First-principles data

Formula & Space group & System & Method & Remark & Result \\
\hline
BaCuAs & P2$_1$3 & neutral interstitial oxygen ($\mathrm{O_{i}}$), 24-atom cell, from the pure elements & WC & doubtful: it includes the strain energy of another functional's geometry & defect formation enthalpy ΔH$_f$ -2.50 eV \\
Mg$_2$HfZrN$_4$ & P2/m & lithium replacing magnesium (LiMg) (site 1 of 2), 1 in 8 & PET-OMat-S (machine-learned potential) & - & substitution energy E$_{sub}$ 1.54 eV \\
RhPCl$_2$ & P3m1 & atomically thin sheet, 1 layer & HISS & doubtful & CBM depth below vacuum 4.49 eV \\
(100) CaPt$_3$Si surface & I4mm & 4.0 Å film & r2SCAN+SOC & doubtful & near-Fermi-level density of states (DOS, window half-width ≈ 0.2 eV) 0.217 states/eV per atom \\
Ag8Cu & R-3 & (0001) surface, 6.9 Å film & r2SCAN meta-GGA & - & E$_{surf}$ 0.91 J m-2 \\
CaIrZn$_2$ & Cmcm & - & r2SCAN+SOC & - & average volume per atom 19.1 Å³ per atom \\
2H-WSe$_2$ & - & germanium replacing tungsten (GeW), 1 in 18 & r2SCAN+D3(BJ) & - & substitution energy E$_{sub}$ 4.15 eV \\
(100) LaRhAsO surface & P4/nmm & 6.1 Å film & mBEEF & - & near-Fermi-level density of states (DOS, window half-width ≈ 0.2 eV) 0.432 states/eV per atom \\
NbVMo$_6$ & P4/mmm & tungsten replacing molybdenum ($\mathrm{W_{Mo}}$) (site 2 of 3), 1 in 24 & r2SCAN meta-GGA & - & substitution energy E$_{sub}$ -0.06 eV \\
Ta$_4$FeP & P4/mcc & niobium replacing tantalum (NbTa), 1 in 16 & DFT-LDA & doubtful: it includes the strain energy of another functional's geometry & substitution energy E$_{sub}$ 0.02 eV \\
(110) CoCrO$_4$ surface & Cmcm & 4.5 Å film & PBEsol+DMFT & - & maximum long-time d-shell magnetic moment in the paramagnetic phase 2.851 μ_B; highest instantaneous on-site magnetic moment of the d electrons 2.882 μ_B \\
Ag2CuSnSe4 & I-42m & neutral Se-on-Sn antisite, 32-atom cell, from the pure elements & PET-OMat-S (machine-learned potential) & - & defect formation enthalpy ΔH$_f$ 1.90 eV \\
SrMg$_4$Ge$_3$ & P4/mmm & neutral germanium-site vacancy (VGe) (5-fold site), 32-atom cell, from the pure elements & HSE06 hybrid DFT & doubtful: it includes the strain energy of another functional's geometry & defect formation enthalpy ΔH$_f$ 1.75 eV \\
LiAgGa$_2$S$_4$ & I-4 & lead replacing silver (PbAg), 1 in 4 & HSE06 hybrid DFT & doubtful: it includes the strain energy of another functional's geometry & substitution energy E$_{sub}$ 2.52 eV \\
Rb$_2$NaAsF$_6$ & Fm-3m & neutral sodium-site vacancy (VNa), 40-atom cell & MS1 & - & total magnetic moment per cell 1 μ_B; largest single-site spin moment (m$_{max}$) 0.076 μ_B \\
Rb$_2$ScSbTe$_4$ & P2/m & - & PET-OMAD-S+D3(BJ) (machine-learned potential) & - & incompressibility 35 GPa \\